Computed values

Within HSE06, a neutral missing Zn atom in ZnPd<sub>6</sub>Mo (P4/mmm) (32-atom cell) is found to have a near-Fermi-level density of states (DOS, window half-width ≈ 0.4 eV) of 0.370 states/eV per atom.